Simulation summary

We ran rev-vdW-DF2 on CH2C(O)CHC(C)O* dissociation into CH2C(CH)O* and CCO* on Ru(10-11) and found that its r‡(C–C), breaking bond is 2.11 Å, its magnitude of the imaginary frequency at the transition state in the rigid-slab approximation is 491 cm^-1, its Bader charge on the adsorbate in the transition state (net) is -1.41 e and its ΔZPE‡ (forward) is -0.10 eV.